First-principles data

Hf3ZrP4 (P3m1) was studied in DFT (PBEsol), where its heat of formation equals -1.40 eV/atom.
Within vdW-DF-C09, NbMoSi₃C₅ (P3m1, #156) (remark: doubtful: it includes the strain energy of another functional's geometry) is found to have a heat of formation of 0.05 eV/atom.
Within hybrid DFT (HSE06), SrAu2SiS4 (I222) is found to have a heat of formation of -0.89 eV/atom.
CsAg2TlSe2 (P-3m1) was studied in PET-OMat-S (machine-learned potential), where its heat of formation equals -0.48 eV/atom.
ZrHfSi (I4/mmm) was studied in SCAN, where its heat of formation equals -0.70 eV/atom.
IrNiAg₃Ru₂ (Cm, #8) was studied in SevenNet-l3i5 (machine-learned potential), where its heat of formation equals 0.46 eV/atom.
Within vdW-DF-C09, InGa₆N₅As₂ (R3m, #160) (remark: doubtful: it includes the strain energy of another functional's geometry) is found to have a heat of formation of -0.40 eV/atom.
HgVS₂ (Pmc2₁, #26) (spins ferromagnetic) was studied in rVV10, where its heat of formation equals -0.77 eV/atom.
Within MS-PBEl, In₄Al₃P₆As (R3m, #160) (remark: doubtful: it includes the strain energy of another functional's geometry) is found to have a heat of formation of -0.39 eV/atom.
Within PBEsol+D3(BJ), Rb₂KCu₃As₂ (R3̄m, #166) (remark: doubtful: it includes the strain energy of another functional's geometry) is found to have a heat of formation of -0.17 eV/atom.
ScTi₃P₂ (I4mm, #107) was studied in r2SCAN+SOC, where its heat of formation equals -1.18 eV/atom.
Within DFT (r2SCAN), YNbO4 (P-4m2) is found to have a heat of formation of -3.27 eV/atom.
Within rVV10, C5H5NTe3 (P-1) is found to have a heat of formation of 0.28 eV/atom.
ZrRh4Ga3 (R-3m) was studied in DFT (r2SCAN), where its heat of formation equals -0.82 eV/atom.
Within DFT (LDA), Sc4Li4Te7Se (R3m) (remark: doubtful: it includes the strain energy of another functional's geometry) is found to have a heat of formation of -1.26 eV/atom.
Within DFT (r2SCAN), WRuNi₂ (I4/mmm, #139) is found to have a heat of formation of 0.01 eV/atom.
Within DFT (LDA), In₂GeTe₄ (I4̄m2, #119) (remark: doubtful: it includes the strain energy of another functional's geometry) is found to have a heat of formation of -0.09 eV/atom.
MgFe₂Pd₉ (I4/mmm, #139) (I4/mmm order with 56% unlike pairs) was studied in DFT (PBEsol), where its heat of formation equals -0.21 eV/atom.
Within DFT (PBEsol), Fe₃Co₄Si (I4/mmm, #139) is found to have a heat of formation of -0.21 eV/atom.
Tl₂YBiS₄ (Imma, #74) was studied in hybrid DFT (HSE06) (remark: doubtful: it includes the strain energy of another functional's geometry), where its heat of formation equals -0.87 eV/atom.
Mn₄Hg₂SeTe₅ (Cm, #8) was studied in DFT (PBEsol), where its heat of formation equals 0.00 eV/atom.
Within PET-OMat-S (machine-learned potential), Nb₇Ge (Pm3̄, #200) is found to have a heat of formation of -0.11 eV/atom.
InAlTe₂ (I4/mcm, #140) was studied in DFT (r2SCAN), where its heat of formation equals -0.47 eV/atom.
double perovskite Ba₂NiMoO₆ (Fm3̄m, #225) was studied in DFT (r2SCAN), where its heat of formation equals -2.56 eV/atom.